Q: What does PBEsol give for cubic platinum dialuminide (PtAl₂) [Fm3̄m] (fluorite-type structure, in uniaxial strain normal to (110), lateral lattice held) (remark: not checked against measurements; in r2SCAN an instability sets in before the peak)?
A: The ideal strength under uniaxial strain (first maximum of the true stress) is 24.9 GPa and the engineering strain corresponding to the ideal tensile strength is 22.4 %.

Task: estimate the PBEsol result for TiSi2 [Fddd] (C54 structure, axes b < a < c, in uniaxial strain normal to (010), lateral lattice held) (remark: not checked against measurements; in r2SCAN an instability sets in before the peak).
Answer: ideal strength under uniaxial strain (first maximum of the true stress) 30.2 GPa and engineering strain corresponding to the ideal tensile strength 21 %

Task: estimate the PBEsol result for cubic silicon carbide (SiC) [F4̄3m] (in uniaxial strain normal to (110), lateral lattice held) (remark: not checked against measurements).
Answer: ideal strength under uniaxial strain (first maximum of the true stress) 55.7 GPa and engineering strain corresponding to the ideal tensile strength 27 %

Q: What does PBEsol give for Ru [Fm-3m] (in uniaxial strain normal to (110), lateral lattice held) (remark: not checked against measurements; in r2SCAN an instability sets in before the peak)?
A: The ideal strength under uniaxial strain (first maximum of the true stress) is 55.3 GPa and the engineering strain corresponding to the ideal tensile strength is 21 %.